## hollandite-type MnO₂
r2SCAN+U results
maximum altermagnetic splitting ΔE_max: 0.30 eV
mean altermagnetic band splitting: 0.056 eV
E(lowest non-altermagnetic order) − E(lowest altermagnetic order): 8.9 meV per magnetic atom